{"formula": "Y6AsSb5", "sg": "C2/m", "case": "(010) surface, d_slab = 6.4 Å", "xc": "DFT-HSE06", "remark": "doubtful: it includes the strain energy of another functional's geometry", "surface energy σ [J/m²]": 1.16}
{"formula": "In6Ir4Ba", "sg": "I-42m", "case": "(100) surface, d_slab = 10.5 Å", "xc": "PET-MAD-S 1.6 (machine-learned potential)", "surface energy σ [J/m²]": 1.50}
{"formula": "Os2B3", "sg": "P63/mmc", "case": "(10-10) surface, d_slab = 5.1 Å", "xc": "DFT-PBEsol", "surface energy σ [J/m²]": 2.95}
{"formula": "SnCd2SiAs4", "sg": "I-4", "case": "(100) surface, d_slab = 9.0 Å", "xc": "PET-OMat-S (machine-learned potential)", "surface energy σ [J/m²]": 0.56}
{"formula": "IrTi", "sg": "Cmcm", "case": "(010) surface, d_slab = 12.2 Å", "xc": "DFT-HSE06", "remark": "doubtful: it includes the strain energy of another functional's geometry", "surface energy σ [J/m²]": 2.74}
{"formula": "Rh5Ru4", "sg": "I4/mmm", "case": "(110) surface, d_slab = 11.3 Å", "xc": "DFT-HSE06", "remark": "doubtful: it includes the strain energy of another functional's geometry", "surface energy σ [J/m²]": 3.51}
{"formula": "Ti4C2AsP", "sg": "P-6m2", "case": "(11-20) surface, d_slab = 6.3 Å", "xc": "DFT (LDA)", "remark": "doubtful: it includes the strain energy of another functional's geometry", "surface energy σ [J/m²]": 2.58}
{"formula": "CdYCsBr6", "sg": "P312", "case": "(11-20) surface, d_slab = 7.2 Å", "xc": "SOGGA", "remark": "doubtful: it includes the strain energy of another functional's geometry", "surface energy σ [J/m²]": 0.10}